r²SCAN predicts that a (10-1)-oriented Tm3Bi13O24 surface (P1) has a surface energy of 0.47 J/m². r²SCAN+rVV10 gives the (210) surface of K2PbSnBr2Cl4 (P1) a surface energy of 0.24 J/m². r²SCAN+rVV10 predicts that a (111)-oriented PtZnGe surface (F-43m) has a surface energy of 1.13 J/m². r²SCAN gives a (010)-oriented LiTi2N3 surface (Fddd) a surface energy of 1.13 J/m². r²SCAN+rVV10 gives a (100)-oriented TlInCl2 surface (P2_13) a surface energy of 0.26 J/m². r²SCAN+rVV10 gives a (111)-oriented BaHgSe2 surface (Pmc2_1) (remark: perhaps lowered by a distortion) a surface energy of 0.58 J/m². r²SCAN predicts that a (100)-oriented Si3As2H6 surface (I2_13) has a surface energy of 0.28 J/m². r²SCAN gives a (10-10)-oriented MgFe6Ge6 surface (P6/mmm) a surface energy of 1.29 J/m². r²SCAN+rVV10 predicts that a (001)-oriented Cu2HgSiTe3Se surface (Cm) has a surface energy of 0.44 J/m². r²SCAN predicts that the (10-10) surface of B82-Zr2Al (P63/mmc) has a surface energy of 1.95 J/m². r²SCAN gives a (112)-oriented Sc2ZrTaOs3Ir surface (Pmm2) a surface energy of 2.58 J/m². r²SCAN gives the (101) surface of MgNiIr4Zn2 (Pmn21) (no spin) a surface energy of 1.81 J/m². r²SCAN+rVV10 gives a (201)-oriented V3Si5As surface (C2) a surface energy of 1.96 J/m². GGA-PBEsol predicts that a (010)-oriented HfPd2Ag2 surface (Cmmm) has a surface energy of 1.18 J/m². r²SCAN predicts that a (105)-oriented DyRh2B2 surface (I4/mmm) has a surface energy of 1.91 J/m². r²SCAN+U gives the (11-2) surface of La2MgMnO6 (P21/c) a surface energy of 1.37 J/m².